DFT results

Crystal	Space group	Functional	Remark	Pugh ratio (K/G)	Longitudinal elastic wave velocity (vl) [km/s]	Transverse wave speed cT [km/s]	Mean acoustic wave velocity [km/s]	Debye characteristic temperature [K]	κ_min [W/mK]
C8H11NO7	P-1	r2SCAN+rVV10	-	2.10	4.87	2.63	2.94	433	1.4
Y3RhPt2Zn3	P-62m	r2SCAN meta-GGA	metallic, and in good metals electrons carry most of the heat	3.30	4.10	1.91	2.15	238	0.61
CHF2KO4S2	P2_1/c	r2SCAN+rVV10	-	2.05	3.89	2.11	2.36	295	0.80
CoRh5Ga6	Immm	r2SCAN meta-GGA	metallic, and in good metals electrons carry most of the heat	2.90	5.31	2.58	2.90	365	1.0
C30H30Gd2N2O16	P-1	r2SCAN+rVV10	-	2.53	4.18	2.13	2.39	331	1.0
BaCa2LaIr	P4/mmm	r2SCAN meta-GGA	metallic, and in good metals electrons carry most of the heat	1.89	3.44	1.92	2.14	190	0.36
KInP2S7	C2	r2SCAN meta-GGA	-	2.26	3.41	1.80	2.01	203	0.45
Y12Ni5Zn	Immm	r2SCAN meta-GGA	metallic, and in good metals electrons carry most of the heat	2.33	4.08	2.13	2.38	245	0.55
CrP	Pnma	r2SCAN meta-GGA	metallic, and in good metals electrons carry most of the heat	0.93	6.51	4.33	4.73	585	1.5
Zr3GeC2	P6_3/mmc	r2SCAN meta-GGA	metallic, and in good metals electrons carry most of the heat	1.48	7.00	4.18	4.62	553	1.4
La2GaBi4	P-4m2	r2SCAN+rVV10	metallic, and in good metals electrons carry most of the heat	2.31	3.07	1.61	1.80	171	0.35
Mg2Ag3Ga	P2/m	r2SCAN meta-GGA	metallic, and in good metals electrons carry most of the heat	3.07	3.91	1.86	2.10	240	0.63
Rh3P2	P-4m2	r2SCAN meta-GGA	metallic, and in good metals electrons carry most of the heat	3.38	5.91	2.72	3.07	380	1.1
Y3CoSi2	Pnma	r2SCAN meta-GGA	metallic, and in good metals electrons carry most of the heat	1.65	5.40	3.13	3.47	369	0.83
Nb7Mo	P4/mmm	r2SCAN meta-GGA	metallic, and in good metals electrons carry most of the heat	6.06	5.08	1.87	2.12	243	0.72
Ca2YPtO6	P2_1/c	r2SCAN meta-GGA	-	2.41	6.29	3.25	3.64	463	1.3